Relaxed structures from a DFT study of C on Si's site next to a vacancy of Ge in SiGe (F-43m)

They can include metastable forms and reference structures, such as a clean host or a free molecule. Learned potentials proposed many of the starting structures, and made any amorphous part.

A periodic cell (CGe107Si107, charge -2), relaxed in HSE06:
215
Lattice="-0.0001 0 -16.6403 16.6402 0 0.0001 0 -16.6402 0" pbc="T T T"
Ge 11.123 -16.626 -16.627
Ge 2.51 -14.084 -16.626
Ge 13.89 -13.85 -16.635
Ge 11.092 -11.094 -16.638
Ge 0.011 -5.53 -16.636
Ge 11.156 -5.484 -16.628
Ge 14.078 -2.588 -16.572
Si 0.619 -15.667 -15.667
Si 4.024 -1.378 -15.352
Si 6.907 -15.266 -15.266
Si 4.023 -12.612 -15.314
Si 9.695 -12.483 -15.256
Si 1.377 -9.714 -15.267
Si 6.897 -9.738 -15.274
Si 12.462 -9.684 -15.255
Si 4.157 -6.924 -15.268
Si 9.719 -6.899 -15.265
Si 15.26 -6.922 -15.258
Si 1.388 -4.059 -15.341
Si 6.913 -4.147 -15.269
Si 12.591 -4.06 -15.263
Si 9.715 -1.377 -15.258
Si 12.505 -15.236 -15.236
Si 15.202 -12.439 -15.231
Si 15.566 -1.078 -15.214
Ge 2.51 -16.626 -14.084
Ge 16.538 -13.989 -13.989
Ge 13.89 -16.635 -13.851
Ge 5.48 -13.898 -13.898
Ge 11.089 -13.864 -13.864
Ge 2.743 -11.146 -13.903
Ge 8.292 -11.106 -13.874
Ge 0 -8.317 -13.875
Ge 5.527 -8.334 -13.883
Ge 11.074 -8.304 -13.867
Ge 2.762 -5.488 -13.932
Ge 8.306 -5.533 -13.879
Ge 13.873 -5.536 -13.868
Ge 5.467 -2.751 -13.942
Ge 11.112 -2.764 -13.875
Ge 16.637 -2.753 -13.865
Ge 8.308 0 -13.878
Ge 13.839 -11.053 -13.849
Si 4.023 -15.314 -12.612
Si 1.338 -12.583 -12.584
Si 9.695 -15.256 -12.483
Si 6.888 -12.506 -12.507
Si 12.466 -12.469 -12.469
Si 4.135 -9.741 -12.512
Si 9.686 -9.71 -12.488
Si 15.249 -9.692 -12.474
Si 1.39 -6.904 -12.52
Si 6.925 -6.943 -12.499
Si 12.476 -6.923 -12.484
Si 4.152 -4.152 -12.501
Si 9.71 -4.154 -12.496
Si 15.259 -4.153 -12.488
Si 1.398 -1.398 -12.486
Si 6.889 -1.393 -12.527
Si 12.486 -1.38 -12.482
Si 15.202 -15.231 -12.439
Ge 16.629 -11.151 -11.151
Ge 5.478 -0.002 -11.165
Ge 11.092 -16.637 -11.094
Ge 2.743 -13.902 -11.146
Ge 8.292 -13.873 -11.106
Ge 13.839 -13.848 -11.054
Ge 5.527 -11.107 -11.108
Ge 11.076 -11.088 -11.088
Ge 2.762 -8.329 -11.13
Ge 8.31 -8.32 -11.097
Ge 13.865 -8.304 -11.084
Ge 0.005 -5.539 -11.102
Ge 5.541 -5.549 -11.116
Ge 11.092 -5.536 -11.092
Ge 2.779 -2.771 -11.09
Ge 8.307 -2.764 -11.121
Ge 13.871 -2.77 -11.094
Ge 16.632 -0.005 -11.108
Si 1.377 -15.266 -9.715
Si 6.897 -15.273 -9.739
Si 12.462 -15.254 -9.684
Si 4.135 -12.512 -9.741
Si 9.686 -12.488 -9.71
Si 15.249 -12.474 -9.692
Si 1.378 -9.748 -9.748
Si 6.921 -9.718 -9.718
Si 12.477 -9.703 -9.703
Si 4.156 -6.948 -9.731
Si 9.707 -6.934 -9.71
Si 15.261 -6.921 -9.701
Si 1.391 -4.159 -9.707
Si 6.939 -4.165 -9.725
Si 12.487 -4.152 -9.7
Si 4.165 -1.39 -9.709
Si 9.707 -1.388 -9.708
Si 15.256 -1.384 -9.703
Ge 0 -13.875 -8.317
Ge 5.527 -13.883 -8.334
Ge 11.074 -13.866 -8.304
Ge 2.762 -11.13 -8.329
Ge 8.31 -11.097 -8.321
Ge 13.865 -11.084 -8.305
Ge 0.006 -8.341 -8.342
Ge 5.541 -8.329 -8.329
Ge 11.096 -8.313 -8.314
Ge 2.78 -5.559 -8.334
Ge 8.327 -5.543 -8.321
Ge 13.879 -5.528 -8.303
Ge 0.007 -2.769 -8.314
Ge 5.565 -2.776 -8.328
Ge 11.115 -2.76 -8.299
Ge 2.771 -0.006 -8.321
Ge 8.317 -0.001 -8.322
Ge 13.87 0 -8.309
Si 4.175 -4.172 -6.952
Si 4.157 -15.267 -6.924
Si 9.719 -15.265 -6.899
Si 15.26 -15.258 -6.922
Si 1.39 -12.519 -6.904
Si 6.925 -12.498 -6.943
Si 12.476 -12.484 -6.923
Si 4.156 -9.731 -6.948
Si 9.707 -9.71 -6.934
Si 15.261 -9.701 -6.922
Si 1.394 -6.947 -6.948
Si 6.938 -6.94 -6.941
Si 12.492 -6.925 -6.926
Si 9.723 -4.157 -6.927
Si 15.271 -4.145 -6.906
Si 1.397 -1.392 -6.92
Si 6.945 -1.393 -6.925
Si 12.523 -1.386 -6.884
Ge 2.78 -8.334 -5.559
Ge 5.562 -5.55 -5.55
Ge 2.797 -2.797 -5.556
Ge 0.012 -16.636 -5.53
Ge 11.156 -16.627 -5.485
Ge 2.762 -13.931 -5.488
Ge 8.306 -13.879 -5.534
Ge 13.873 -13.867 -5.536
Ge 0.006 -11.101 -5.54
Ge 5.541 -11.116 -5.549
Ge 11.092 -11.091 -5.536
Ge 8.327 -8.321 -5.543
Ge 13.879 -8.303 -5.528
Ge 0.026 -5.545 -5.545
Ge 11.119 -5.531 -5.531
Ge 8.35 -2.766 -5.533
Ge 13.946 -2.738 -5.462
Ge 5.54 -0.021 -5.54
Si 4.152 -12.501 -4.152
Si 9.71 -12.496 -4.155
Si 15.259 -12.488 -4.153
Si 1.391 -9.707 -4.159
Si 6.939 -9.725 -4.165
Si 12.487 -9.7 -4.153
Si 4.175 -6.952 -4.172
Si 9.723 -6.927 -4.157
Si 6.954 -4.159 -4.159
Si 1.388 -15.341 -4.059
Si 6.913 -15.269 -4.148
Si 12.591 -15.263 -4.061
Si 15.271 -6.906 -4.145
Si 1.402 -4.148 -4.148
Si 12.516 -4.137 -4.137
Si 4.137 -1.393 -4.149
Si 9.74 -1.378 -4.13
Si 15.38 -1.367 -4.033
Ge 5.467 -13.941 -2.751
Ge 11.112 -13.875 -2.764
Ge 16.637 -13.865 -2.753
Ge 2.779 -11.09 -2.772
Ge 8.307 -11.121 -2.765
Ge 13.871 -11.094 -2.77
Ge 0.007 -8.314 -2.769
Ge 5.565 -8.328 -2.776
Ge 11.115 -8.298 -2.76
Ge 2.797 -5.555 -2.797
Ge 8.35 -5.533 -2.766
Ge 5.542 -2.789 -2.789
Ge 8.319 -0.004 -2.761
Ge 13.946 -5.461 -2.738
Ge 11.16 -2.734 -2.734
Ge 14.078 -16.571 -2.588
Ge 0.295 -2.621 -2.621
Ge 2.621 -0.274 -2.623
C 1.589 -1.578 -1.579
Si 4.024 -15.352 -1.378
Si 9.716 -15.258 -1.377
Si 1.398 -12.486 -1.398
Si 6.889 -12.527 -1.393
Si 12.486 -12.482 -1.38
Si 4.165 -9.709 -1.39
Si 9.707 -9.708 -1.389
Si 15.256 -9.703 -1.384
Si 1.397 -6.92 -1.393
Si 6.945 -6.925 -1.393
Si 12.523 -6.883 -1.386
Si 4.137 -4.148 -1.393
Si 9.741 -4.13 -1.378
Si 15.38 -4.033 -1.367
Si 6.911 -1.389 -1.389
Si 12.579 -1.34 -1.34
Si 15.566 -15.214 -1.078
Ge 2.621 -2.623 -0.274
Ge 8.308 -13.878 0
Ge 5.478 -11.165 -0.002
Ge 16.632 -11.107 -0.006
Ge 2.771 -8.321 -0.006
Ge 8.317 -8.322 -0.001
Ge 13.87 -8.308 0
Ge 5.54 -5.54 -0.021
Ge 8.319 -2.761 -0.004
Ge 5.506 -0.005 -0.005

A periodic cell (CGe107Si107), relaxed in HSE06:
215
Lattice="-0.0001 0 -16.6403 16.6402 0 0.0001 0 -16.6402 0" pbc="T T T"
Ge 2.779 -8.302 -16.629
Ge 8.305 -8.303 -16.63
Ge 0.007 -5.513 -16.622
Ge 5.547 -5.494 -16.582
Si 4.151 -1.781 -15.595
Si 1.406 -15.364 -15.373
Si 6.897 -15.301 -15.274
Si 12.492 -15.257 -15.266
Si 4.156 -12.49 -15.262
Si 9.692 -12.501 -15.264
Si 15.275 -12.502 -15.269
Si 1.393 -9.704 -15.255
Si 6.933 -9.716 -15.252
Si 12.491 -9.723 -15.258
Si 12.48 -4.161 -15.253
Si 9.716 -1.388 -15.26
Si 15.323 -1.397 -15.349
Si 9.733 -6.952 -15.25
Si 4.178 -6.936 -15.233
Si 15.252 -6.922 -15.247
Si 1.43 -4.172 -15.242
Si 7.01 -4.199 -15.215
Ge 2.799 -0.223 -14.091
Ge 0.029 -13.944 -13.935
Ge 5.534 -13.9 -13.888
Ge 11.094 -13.878 -13.878
Ge 2.775 -11.102 -13.873
Ge 8.315 -11.112 -13.869
Ge 13.885 -11.114 -13.876
Ge 0.002 -8.317 -13.871
Ge 5.556 -8.333 -13.855
Ge 11.108 -8.344 -13.862
Ge 2.786 -5.563 -13.851
Ge 13.858 -5.551 -13.862
Ge 0.007 -2.792 -13.901
Ge 5.547 -2.832 -13.92
Ge 11.1 -2.773 -13.867
Ge 8.311 -0.013 -13.883
Ge 13.92 -0.011 -13.926
Ge 8.376 -5.579 -13.835
Si 4.139 -15.376 -12.606
Si 9.699 -15.263 -12.494
Si 15.268 -15.267 -12.507
Si 1.389 -12.524 -12.524
Si 6.919 -12.505 -12.489
Si 12.481 -12.488 -12.491
Si 4.159 -9.719 -12.475
Si 9.703 -9.721 -12.48
Si 15.26 -9.714 -12.486
Si 1.384 -6.944 -12.47
Si 6.946 -6.945 -12.469
Si 12.481 -6.943 -12.47
Si 4.178 -4.181 -12.478
Si 9.733 -4.164 -12.461
Si 15.252 -4.167 -12.492
Si 1.403 -1.418 -12.532
Si 6.911 -1.405 -12.519
Si 12.512 -1.385 -12.512
Ge 2.78 -13.935 -11.166
Ge 8.315 -13.878 -11.1
Ge 13.875 -13.876 -11.115
Ge 0.013 -11.114 -11.115
Ge 5.544 -11.11 -11.093
Ge 11.097 -11.101 -11.097
Ge 2.776 -8.33 -11.084
Ge 8.324 -8.332 -11.082
Ge 13.878 -8.325 -11.089
Ge 5.556 -5.559 -11.081
Ge 11.108 -5.552 -11.07
Ge 0.002 -5.543 -11.096
Ge 2.779 -2.785 -11.111
Ge 8.305 -2.784 -11.111
Ge 13.872 -2.774 -11.1
Ge 0.024 -0.013 -11.131
Ge 5.531 -0.022 -11.128
Ge 11.099 -0.008 -11.117
Si 1.391 -15.264 -9.729
Si 6.913 -15.265 -9.727
Si 12.478 -15.255 -9.726
Si 4.148 -12.515 -9.734
Si 9.701 -12.484 -9.714
Si 15.252 -12.48 -9.723
Si 1.384 -9.714 -9.7
Si 6.926 -9.715 -9.699
Si 12.479 -9.706 -9.708
Si 4.159 -6.939 -9.695
Si 9.704 -6.934 -9.693
Si 15.26 -6.928 -9.7
Si 1.393 -4.159 -9.71
Si 6.933 -4.161 -9.698
Si 12.491 -4.156 -9.69
Si 4.154 -1.394 -9.718
Si 9.693 -1.388 -9.72
Si 15.272 -1.389 -9.728
Ge 0.006 -13.862 -8.343
Ge 5.538 -13.878 -8.325
Ge 11.091 -13.868 -8.331
Ge 2.776 -11.099 -8.315
Ge 8.319 -11.095 -8.319
Ge 13.871 -11.088 -8.325
Ge 0.013 -8.299 -8.3
Ge 5.544 -8.321 -8.304
Ge 11.097 -8.317 -8.313
Ge 2.775 -5.541 -8.312
Ge 8.315 -5.544 -8.302
Ge 13.885 -5.538 -8.3
Ge 0.009 -2.768 -8.323
Ge 5.539 -2.772 -8.318
Ge 11.081 -2.77 -8.317
Ge 2.772 -0.002 -8.327
Ge 8.291 -0.006 -8.321
Ge 13.873 0.002 -8.348
Si 15.246 -15.239 -6.961
Si 4.15 -15.258 -6.928
Si 9.689 -15.249 -6.949
Si 1.38 -12.482 -6.932
Si 6.92 -12.475 -6.939
Si 12.473 -12.471 -6.943
Si 4.148 -9.68 -6.899
Si 9.702 -9.7 -6.93
Si 15.252 -9.691 -6.934
Si 1.389 -6.89 -6.89
Si 6.919 -6.925 -6.909
Si 12.481 -6.922 -6.926
Si 4.156 -4.152 -6.924
Si 9.692 -4.15 -6.913
Si 15.275 -4.145 -6.912
Si 1.385 -1.378 -6.931
Si 6.896 -1.381 -6.906
Si 12.488 -1.376 -6.948
Ge 11.09 -16.631 -5.573
Ge 16.622 -16.62 -5.568
Ge 8.305 -13.862 -5.552
Ge 13.865 -13.852 -5.562
Ge 0.006 -11.071 -5.551
Ge 2.765 -13.873 -5.541
Ge 5.538 -11.089 -5.536
Ge 11.091 -11.083 -5.546
Ge 8.315 -8.314 -5.536
Ge 13.875 -8.299 -5.537
Ge 2.78 -8.248 -5.478
Ge 0.029 -5.479 -5.469
Ge 5.534 -5.526 -5.514
Ge 11.094 -5.536 -5.536
Ge 2.775 -2.761 -5.538
Ge 8.292 -2.762 -5.521
Ge 13.872 -2.761 -5.545
Ge 5.491 -0.005 -5.493
Si 1.354 -15.252 -4.162
Si 6.922 -15.254 -4.16
Si 12.458 -15.23 -4.184
Si 4.15 -12.486 -4.156
Si 9.689 -12.465 -4.165
Si 15.246 -12.453 -4.175
Si 12.478 -9.687 -4.159
Si 9.699 -6.92 -4.151
Si 12.492 -4.148 -4.157
Si 9.718 -1.379 -4.175
Si 15.243 -1.346 -4.164
Si 1.391 -9.685 -4.15
Si 6.913 -9.687 -4.149
Si 15.268 -6.907 -4.147
Si 6.897 -4.14 -4.113
Si 1.406 -4.041 -4.05
Si 4.076 -1.386 -4.075
Si 4.139 -6.807 -4.038
Ge 8.352 -16.617 -2.796
Ge 13.837 -16.613 -2.8
Ge 5.491 -13.921 -2.769
Ge 11.09 -13.841 -2.783
Ge 16.622 -13.845 -2.794
Ge 2.772 -11.086 -2.771
Ge 8.291 -11.092 -2.768
Ge 13.874 -11.066 -2.775
Ge 0.024 -8.283 -2.761
Ge 5.531 -8.285 -2.752
Ge 11.099 -8.297 -2.766
Ge 8.311 -5.531 -2.76
Ge 13.92 -5.488 -2.762
Ge 11.096 -2.766 -2.779
Ge 5.513 -2.74 -2.693
Ge 0.096 -2.526 -2.663
Ge 2.535 -0.11 -2.664
Ge 2.799 -5.323 -2.551
C 1.068 -1.072 -1.702
Si 4.076 -15.339 -1.388
Si 9.718 -15.239 -1.395
Si 15.243 -15.25 -1.427
Si 1.385 -12.483 -1.396
Si 6.896 -12.508 -1.392
Si 12.488 -12.466 -1.397
Si 4.154 -9.696 -1.379
Si 9.693 -9.694 -1.386
Si 15.272 -9.686 -1.385
Si 1.403 -6.882 -1.356
Si 6.911 -6.895 -1.369
Si 12.512 -6.902 -1.389
Si 9.716 -4.154 -1.385
Si 15.323 -4.065 -1.377
Si 6.983 -1.36 -1.414
Si 12.48 -1.376 -1.397
Si 4.151 -3.819 -0.993
Ge 0.096 -0.111 -0.247
Ge 11.096 -16.635 -0.007
Ge 2.775 -13.876 -0.013
Ge 8.292 -13.893 -0.012
Ge 13.872 -13.869 -0.012
Ge 0.009 -11.091 -0.005
Ge 5.539 -11.096 -0.002
Ge 11.082 -11.097 -0.004
Ge 13.872 -8.314 0
Ge 11.1 -5.547 0
Ge 8.328 -2.773 0
Ge 13.856 -2.77 -0.004
Ge 5.513 -0.081 -0.034

A periodic cell (CGe107Si107), relaxed in HSE06:
215
Lattice="-0.0001 0 -16.6403 16.6402 0 0.0001 0 -16.6402 0" pbc="T T T"
Ge 11.108 -16.636 -16.63
Ge 13.916 -13.868 -16.583
Ge 11.107 -11.109 -16.631
Ge 13.897 -2.768 -16.623
Si 0.99 -15.263 -15.595
Si 1.374 -4.092 -15.35
Si 4.047 -1.369 -15.374
Si 6.92 -15.259 -15.263
Si 4.11 -12.518 -15.275
Si 9.694 -12.482 -15.253
Si 1.382 -9.699 -15.261
Si 6.909 -9.723 -15.265
Si 12.458 -9.682 -15.251
Si 4.154 -6.923 -15.267
Si 9.687 -6.924 -15.259
Si 15.25 -6.935 -15.254
Si 6.909 -4.14 -15.27
Si 9.707 -1.382 -15.256
Si 12.475 -15.237 -15.234
Si 15.211 -12.405 -15.216
Si 12.489 -4.163 -15.248
Si 15.238 -1.345 -15.243
Ge 2.548 -16.616 -14.092
Ge 13.848 -16.628 -13.852
Ge 5.511 -13.881 -13.889
Ge 11.078 -13.859 -13.856
Ge 16.578 -13.868 -13.92
Ge 2.757 -11.104 -13.884
Ge 8.298 -11.1 -13.87
Ge 5.532 -8.321 -13.879
Ge 11.067 -8.307 -13.863
Ge 16.637 -8.315 -13.868
Ge 13.859 -5.557 -13.863
Ge 2.759 -5.495 -13.927
Ge 8.297 -5.53 -13.877
Ge 11.093 -2.772 -13.872
Ge 16.619 -2.767 -13.902
Ge 5.466 -2.745 -13.936
Ge 8.309 0 -13.874
Ge 13.832 -11.039 -13.836
Si 4.035 -15.275 -12.607
Si 9.692 -15.256 -12.476
Si 15.23 -15.237 -12.479
Si 1.366 -12.504 -12.52
Si 6.906 -12.495 -12.49
Si 12.466 -12.469 -12.47
Si 4.148 -9.716 -12.495
Si 9.689 -9.711 -12.481
Si 15.247 -9.682 -12.462
Si 1.385 -6.903 -12.513
Si 6.923 -6.934 -12.492
Si 12.467 -6.934 -12.471
Si 9.697 -4.154 -12.487
Si 15.244 -4.163 -12.493
Si 4.144 -4.147 -12.508
Si 1.353 -1.372 -12.533
Si 6.886 -1.385 -12.525
Si 12.467 -1.391 -12.471
Ge 5.475 -16.635 -11.167
Ge 16.625 -16.636 -11.112
Ge 2.749 -13.884 -11.129
Ge 8.3 -13.871 -11.094
Ge 13.852 -13.859 -11.082
Ge 5.533 -11.1 -11.101
Ge 11.078 -11.091 -11.082
Ge 16.627 -11.11 -11.111
Ge 2.762 -8.316 -11.118
Ge 8.31 -8.318 -11.098
Ge 13.859 -8.307 -11.071
Ge 5.534 -5.54 -11.116
Ge 11.086 -5.536 -11.09
Ge 16.636 -5.543 -11.101
Ge 2.758 -2.75 -11.132
Ge 8.297 -2.762 -11.116
Ge 13.868 -2.772 -11.098
Ge 11.081 0.001 -11.085
Si 1.376 -15.261 -9.718
Si 6.896 -15.266 -9.735
Si 12.472 -15.256 -9.696
Si 4.146 -12.502 -9.728
Si 9.696 -12.489 -9.7
Si 15.249 -12.482 -9.699
Si 1.383 -9.722 -9.721
Si 6.927 -9.713 -9.715
Si 12.476 -9.711 -9.694
Si 4.155 -6.937 -9.728
Si 9.705 -6.935 -9.709
Si 15.255 -6.924 -9.691
Si 6.931 -4.162 -9.724
Si 12.483 -4.154 -9.701
Si 1.381 -4.143 -9.73
Si 4.146 -1.384 -9.73
Si 9.697 -1.39 -9.701
Si 15.252 -1.382 -9.711
Ge -0.001 -13.876 -8.319
Ge 5.533 -13.877 -8.326
Ge 11.09 -13.871 -8.304
Ge 2.764 -11.124 -8.322
Ge 8.315 -11.095 -8.32
Ge 13.866 -11.1 -8.303
Ge 0.001 -8.333 -8.318
Ge 5.542 -8.324 -8.332
Ge 11.094 -8.318 -8.314
Ge 2.772 -5.541 -8.349
Ge 8.322 -5.544 -8.327
Ge 13.872 -5.53 -8.301
Ge 0.002 -2.766 -8.324
Ge 5.548 -2.769 -8.344
Ge 11.111 -2.762 -8.301
Ge 2.768 -0.002 -8.328
Ge 8.311 0.002 -8.316
Ge 13.87 0 -8.313
Si 4.161 -9.726 -6.95
Si 4.172 -4.169 -6.962
Si 4.152 -15.265 -6.929
Si 9.731 -15.266 -6.9
Si 15.259 -15.259 -6.925
Si 1.389 -12.519 -6.907
Si 6.936 -12.495 -6.94
Si 12.486 -12.495 -6.91
Si 9.711 -9.713 -6.931
Si 15.26 -9.723 -6.913
Si 1.394 -6.927 -6.949
Si 6.94 -6.942 -6.944
Si 12.488 -6.934 -6.927
Si 9.72 -4.162 -6.935
Si 15.266 -4.14 -6.913
Si 1.393 -1.389 -6.932
Si 6.929 -1.395 -6.933
Si 12.52 -1.385 -6.891
Ge 5.549 -11.11 -5.553
Ge 2.78 -8.325 -5.574
Ge 5.558 -5.55 -5.563
Ge 2.79 -2.793 -5.57
Ge 8.339 -2.769 -5.552
Ge 11.163 -16.635 -5.479
Ge 2.766 -13.924 -5.494
Ge 8.321 -13.877 -5.537
Ge 13.885 -13.881 -5.515
Ge 0.008 -11.123 -5.522
Ge 11.097 -11.1 -5.537
Ge 8.328 -8.324 -5.547
Ge 13.874 -8.321 -5.537
Ge 0.009 -5.543 -5.546
Ge 11.112 -5.54 -5.538
Ge 13.932 -2.745 -5.47
Ge 0.01 0 -5.539
Ge 5.538 -0.01 -5.542
Si 6.924 -15.265 -4.157
Si 4.157 -12.493 -4.161
Si 9.724 -12.502 -4.15
Si 1.392 -9.697 -4.176
Si 6.946 -9.726 -4.166
Si 12.49 -9.716 -4.152
Si 4.181 -6.957 -4.185
Si 9.723 -6.937 -4.16
Si 15.262 -6.923 -4.158
Si 1.424 -4.172 -4.165
Si 6.958 -4.169 -4.176
Si 4.159 -1.42 -4.163
Si 9.726 -1.384 -4.151
Si 1.385 -15.339 -4.076
Si 15.271 -12.518 -4.114
Si 12.504 -4.147 -4.148
Si 15.37 -1.369 -4.051
Si 12.603 -15.276 -4.039
Ge 5.49 -13.924 -2.77
Ge 11.125 -13.884 -2.753
Ge 2.793 -11.063 -2.797
Ge 8.318 -11.124 -2.769
Ge 13.88 -11.104 -2.761
Ge 0.004 -8.319 -2.78
Ge 5.57 -8.325 -2.784
Ge 11.114 -8.316 -2.767
Ge 2.797 -5.578 -2.801
Ge 8.345 -5.541 -2.776
Ge 13.923 -5.495 -2.763
Ge 5.565 -2.793 -2.795
Ge 11.128 -2.75 -2.762
Ge 8.324 -0.002 -2.772
Ge 0.03 -13.902 -2.694
Ge 0.244 -2.679 -2.664
Ge 2.661 -0.24 -2.665
Ge 14.088 -16.616 -2.552
C 1.699 -1.707 -1.703
Si 4.072 -15.339 -1.389
Si 9.714 -15.261 -1.38
Si 6.902 -12.519 -1.393
Si 12.515 -12.504 -1.37
Si 1.411 -12.432 -1.415
Si 4.172 -9.697 -1.396
Si 9.716 -9.722 -1.387
Si 15.257 -9.699 -1.386
Si 1.394 -6.935 -1.399
Si 6.945 -6.927 -1.398
Si 12.509 -6.903 -1.389
Si 4.161 -4.172 -1.428
Si 9.725 -4.143 -1.386
Si 15.346 -4.092 -1.378
Si 6.928 -1.389 -1.397
Si 12.528 -1.372 -1.357
Si 15.591 -15.263 -0.994
Ge 2.66 -2.679 -0.248
Ge 2.69 -13.901 -0.035
Ge 8.314 -13.876 -0.003
Ge 5.518 -11.123 -0.012
Ge 16.637 -11.087 -0.001
Ge 2.776 -8.319 -0.009
Ge 8.314 -8.333 -0.005
Ge 13.864 -8.315 -0.001
Ge 0 -5.559 -0.005
Ge 5.542 -5.543 -0.013
Ge 11.096 -5.543 0
Ge 8.319 -2.766 -0.006
Ge 5.535 0 -0.014
